Calculated properties

| Compound | System | Functional | Remark | Reaction energy (from the separated reactants to the separated products) [eV] |
|---|---|---|---|---|
| a-SiO2 with a surface OH coverage of 4.1 per nm² | reaction O-H* + HfI4 → O-HfI3* + HI at a full inhibitor layer of butylphosphonic acid (bound by BuPO3H2 + OH* → PC4H10O3* + H2O; 3.4 per nm²), surface cell area 1.45 nm² | HSE06-D3(BJ)//r2SCAN+rVV10 | not checked against measurements; one patch of a glass that a learned potential made; the separated products may be too high; the slab has a lower form | 0.06 |